First-principles data

When TiZr2HfSi4 [Pmm2, No. 25] is calculated with GGA-PBE, the density of states within about 0.2 eV of the Fermi level is 0.412 states/eV per atom. We ran rev-vdW-DF2 on ReWSe3Te [P3m1, No. 156] and found that its density is 9.275 g/cm³, its mean distance to the nearest neighbour is 2.570 Å, its lattice constant a is 3.416 Å, its lattice constant c is 13.02 Å and its mean distance from the Re site to its 6 nearest neighbours is 2.524 Å. When PdPt3GeSi3 [Pm, No. 6] (-2.4% uniaxial deformation along [010]) is calculated with GGA-PBEsol, the volume is 15.1 Å³/atom. When a free-standing 2D crystal of MoW3S7Te is calculated with r²SCAN (remark: doubtful), the ionization potential is 5.43 eV. We ran rVV10 on ordered W0.5Mo0.5N [P3m1, No. 156] ((0001) plane strained biaxially by +2%) and found that its density of states within about 0.4 eV of the Fermi level is 0.391 states/eV per atom. We ran PET-MAD-S 1.6 (machine-learned potential) on GaAuSe2 [C2/m, No. 12] (remark: doubtful: it relaxed to a cell whose proportions differ from the given one's by over 8%) and found that its lowest optical phonon at the zone centre (negative if imaginary) is 11.80 cm⁻¹. When Li6CO [P-6m2, No. 187] is calculated with optB86b-vdW, the density of states within about 0.2 eV of the Fermi level is 0.110 states/eV per atom. When CSi3 [P-4m2, No. 115] (shear strain of +4.5% between the [100] and [001] directions) is calculated with PET-MAD-S 1.6 (machine-learned potential), the energy relative to the unstrained cell is 10.55 meV/atom and the shear stress is 5.131 GPa. We ran GGA-PBE on InCdScC2 [P-4m2, No. 115] and found that its volume is 17.6 Å³/atom. When ScSiGeNbO8 [I-4m2, No. 119] is calculated with r²SCAN, the volume is 10.8 Å³/atom. When AgZr2C [P63/mmc, No. 194] is calculated with PET-OMat-S (machine-learned potential), the volume is 17.4 Å³/atom. When zinc-blende GaAs [F-43m] (+3% biaxial strain in the (001) plane) is calculated with GGA-PBEsol, the density is 5.133 g/cm³, the mean distance to the nearest neighbour is 2.479 Å, the shortest distance from As to its first shell of neighbours is 2.479 Å, the longest distance from As to its first shell of neighbours is 2.479 Å and the strain normal to the (001) plane is -2.738 %. Measurements on unstrained GaAs (zincblende, F-43m) find a density of 5.36 g/cm³.